First-principles data

Crystal  Space group  System  Method  Result
ordered LiTa0.5Nb0.5O3  No. 5  -  PBEsol  calculated band gap Eg 3.77 eV
Sn2CGe  No. 160  -  PBEsol  electronic density of states near the Fermi level (within about 0.2 eV) 0.332 states/eV per atom; Fermi-surface average of vF 9.430 10⁵ m/s
CuMnV2Te7  No. 5  -  PBEsol  volume per atom 27.1 Å³ per atom
MgP2SnS6  -  two-dimensional crystal  GLLB-SC  directional harmonic mean hole mass ⟨1/mh*⟩⁻¹ 0.922 mₑ